Calculated properties

Compound  Symmetry  System  Theory  Remark  Result
bare TiN(100) versus amorphous SiO₂ with 4.1 OH per nm²  -  initial uptake of MoOCl4 after the inhibitor acetylacetone (enol) (100 Pa; a full layer wherever it stays), precursor at 10 Pa  transition-state theory on rev-vdW-DF2//r2SCAN+rVV10 (no better than guessing on published processes)  this method missed its lab check on sticking probabilities; first steps on ideal surfaces, not a film's selectivity; one patch of a glass that a learned potential made; the limits are for a further step that takes 1 s or no time; the slab has a lower form; this approach missed its lab check on selectivity; uptake on TiN(100) may be too high  lower end of the estimated range of log10 of the TiN(100) versus SiO₂ uptake-rate ratio at 400 °C -4.0; lower end of the estimated range of log10 of the TiN(100) versus SiO₂ uptake-rate ratio at 550 °C -5.7; upper limit of the common logarithm of the ratio of the uptake rate on the (100) surface of TiN to that on SiO₂ at 400 °C 2.9; upper limit of the common logarithm of the ratio of the uptake rate on the (100) surface of TiN to that on SiO₂ at 550 °C 3.2
InGaZnO₄  P2/m, monoclinic  Li(Zn)-Sn(In) complex, with its cations ordered, in its lowest form at each charge  HSE06  the pair may not be bound; the supercell may bias an open shell's anisotropy; a charge isn't stable at this strain; not checked against measurements  (+1/0) charge transition level above the VBM at -2% biaxial strain in the (001) plane 0.269 eV
bare RuAl(110)  -  O atom (bonded to 2 Al and 2 Ru of the surface; one of 2 alike) of reacted O2 (split into 2 × O (on Al and Ru)), coverage 1.00 per nm²  r2SCAN ΔSCF on r2SCAN+rVV10 geometries  its lab check passed, but had no case like this; other products may be lower  O 1s core-level binding energy relative to EF (calibrated against one experimental peak) 529.71 eV
amorphous In-Zn oxide (In:Zn = 1:3)  -  O atom (bonded to 2 In and 2 Zn at 1.99 to 2.20 Å), defect-free, quenched sample 1  r²SCAN  such values missed their lab check; a learned potential made the glass  ¹⁷O quadrupolar coupling constant C_Q 2.21 MHz; EFG asymmetry parameter η 0.81
a-SiO₂ with 4.1 OH/nm²  -  reaction O-SiH3* + H2O → O-SiH2(OH)* + H2 (co-reactant's ligand exchange; following O-H* + SiH3(NiPr2) → O-SiH3* + HNiPr2; the grafted Si is bonded to one O of the surface), 1.45 nm² cell  ωB97M-V//r2SCAN+rVV10 with a CCSD(T) cluster correction  not checked against measurements; one patch of a glass that a learned potential made  pre-reaction adsorption energy, negative when bound -0.61 eV; overall reaction energy, from separated reactants to separated products -1.24 eV; pre-desorption reaction energy, from separated reactants to adsorbed products -1.27 eV; product desorption energy 0.03 eV
free-standing HfO₂ slab (parent phase: polar orthorhombic Pca21, orientation: (001), cation layers: 6)  -  polar axis c, 1×2 cell, with 2 × (OH⁻ added on the positive face and H⁺ added on the negative face), doped with 1 Al for Hf and 1 F for O per 52 Å² cell, dopants in the outermost cation layer at the polarization's negative face  one-shot HSE06 on r2SCAN+rVV10 orbitals and geometries  the same calculation in r2SCAN+rVV10 missed its lab check  Al segregation energy ΔE_seg (mid-film reference, negative when energetically preferred) -1.584 eV per Al
the reaction cyclo[CH(SiCl3)CHCHCHCH]* → cyclo[CH(SiCl2)CHCHCHCH]* + Cl* on Si-terminated TaSi2(10-12)  -  -  RPBE//rev-vdW-DF2  not checked against measurements  reaction energy for separately adsorbed reactants and products -0.28 eV
aqueous [Ga(OH)₄]⁻ ion  -  tetrahedral, singlet  B3LYP-D4/C-PCM with no outer waters  -  highest vibrational wavenumber in the harmonic approximation 3813 1/cm